DFT results

Crystal; Symmetry; Functional; Result
thallium gold fluoride Tl2AuF8; No. 12; DFT-r2SCAN; spacing between the uppermost valence band and the next one of like spin 1.43 eV
C12H24Cl2CuN4O18Sr2; P-1; r2SCAN+rVV10; "spacing between the uppermost valence band and the next one of like spin 0.97 eV; magnitude of the VBM offset between spin channels 0.28 eV"
K2MnI2Br2; No. 12; r2SCAN+U+rVV10; spacing between the uppermost valence band and the next one of like spin 0.14 eV
9R-BaMnO3; R-3m; r2SCAN+U; spacing between the uppermost valence band and the next one of like spin 0.02 eV
Na3Gd2(BO3)3; No. 38; DFT-r2SCAN; spacing between the uppermost valence band and the next one of like spin 0.21 eV
sodium yttrium plutonium sulfide Na3Y2PuS6; No. 12; DFT-r2SCAN; "spacing between the uppermost valence band and the next one of like spin 0.09 eV; magnitude of the VBM offset between spin channels 1.49 eV"
strontium manganese tungsten oxide Sr2MnWO6; No. 14; r2SCAN+U; spacing between the uppermost valence band and the next one of like spin 0.00 eV
sodium cerium sulfide Na5CeS4; No. 71; r2SCAN+rVV10; "spacing between the uppermost valence band and the next one of like spin 1.74 eV; magnitude of the VBM offset between spin channels 1.74 eV"
K2MoCl4F2; No. 2; r2SCAN+U; spacing between the uppermost valence band and the next one of like spin 0.29 eV
calcium indium molybdenum oxide Ca2InMoO6; No. 14; r2SCAN+U; spacing between the uppermost valence band and the next one of like spin 0.00 eV
NiAs2O4; No. 135; r2SCAN+U; spacing between the uppermost valence band and the next one of like spin 0.03 eV
BaRu(BO3)2; No. 148; DFT-r2SCAN; spacing between the uppermost valence band and the next one of like spin 0.62 eV
TlCr(SO4)2; No. 12; r2SCAN+U; spacing between the uppermost valence band and the next one of like spin 0.04 eV
barium calcium ruthenium oxide Ba3CaRuO6; No. 167; DFT-r2SCAN; spacing between the uppermost valence band and the next one of like spin 0.70 eV
SmCrTeO6; P-31c; r2SCAN+U; spacing between the uppermost valence band and the next one of like spin 0.00 eV
calcium bismuth gallium oxide CaBiGa2O6; No. 146; DFT-r2SCAN; spacing between the uppermost valence band and the next one of like spin 0.84 eV